We ran r2SCAN+rVV10 on rescaled r2SCAN geometries on Ar trapped at a vacancy of Al in TiAlN2 (space group I41/amd) (Ar next to 6 N and 3 Ti and 5 Al, one Ti atom moved from its own site to a site of Al) (remark: not checked against measurements; the small cell strains the interstitial, raising its energy; the lone vacancy reconstructs, with one Ti atom moved from its own site to a site of Al) and found that its binding energy of interstitial Ar to the vacancy (positive if they attract, without zero-point energy) is 5.52 eV and its binding energy of interstitial Ar to the vacancy (positive if they attract, with zero-point energy from r2SCAN) is 5.51 eV. We ran PBEsol on rescaled r2SCAN geometries on Ar trapped at a vacancy of Au in AuAl2 (space group Fm-3m) (Ar next to 8 Al) (remark: not checked against measurements) and found that its binding energy of interstitial Ar to the vacancy (positive if they attract, without zero-point energy) is 1.80 eV and its binding energy of interstitial Ar to the vacancy (positive if they attract, with zero-point energy from r2SCAN) is 1.81 eV. When Ar trapped at a vacancy of C in TiC (space group Fm-3m) (Ar next to 6 Ti and 12 C) is calculated with RPBE on rescaled r2SCAN geometries (remark: not checked against measurements; the lowest interstitial has a host atom off its site, which may take a high barrier to reach), the binding energy of interstitial Ar to the vacancy (positive if they attract, without zero-point energy) is 3.35 eV and the binding energy of interstitial Ar to the vacancy (positive if they attract, with zero-point energy from r2SCAN) is 3.34 eV.